First-principles data

- double perovskite RuLa2NaO6, Mg replacing Na, substituted fraction x = 1/4: HSE06 (remark: not the ground state) energy of substitution -2.1 eV
- BaCu4Se3 (barium copper selenide) (Cmcm), Cl replacing Se (6-fold site), substituted fraction x = 1/12: r2SCAN energy of substitution 0.3 eV